Simulation summary

We ran a test of r²SCAN+rVV10's magnetic order (no splitting calculated) on Cu(CO3)(OH) (P63/m) (remark: not an altermagnet) and found that its HSE06-calculated average altermagnetic (AM) splitting of opposite-spin bands is 0.000 eV. We ran HSE06 on CoTe2O5 (Pnma) and found that its HSE06-calculated average altermagnetic (AM) splitting of opposite-spin bands is 0.0119 eV. When tricobalt tellurate (No. 15) is calculated with a test of r²SCAN+U's magnetic order (no splitting calculated) (remark: not an altermagnet), the HSE06-calculated average altermagnetic (AM) splitting of opposite-spin bands is 0.000 eV. We ran HSE06 on orthorhombic lanthanum ferrite and found that its HSE06-calculated average altermagnetic (AM) splitting of opposite-spin bands is 0.0152 eV.